ZnSeO3·H2O (P21/c): calculated and measured properties

Formation energy: calculated: DFT (r2SCAN) -1.135 eV/atom; r2SCAN+rVV10 -1.171 eV/atom | expt.: -943.9 kJ/mol for ZnSeO3(H2O), or -1.223 eV/atom (formation enthalpy, 298 K, approximate, derived from dissolution enthalpy, acid solution calorimetry); -931.01 kJ/mol for ZnSeO3(H2O), or -1.2062 eV/atom (formation enthalpy, single crystal, 298 K, solution calorimetry)
Density: calculated: r2SCAN+rVV10 4.06 g/cm³; DFT (r2SCAN) 3.86 g/cm³ | expt.: 3.886 g/cm³ (monoclinic, calculated from lattice parameters, X-ray density); 3.83 g/cm³ (monoclinic)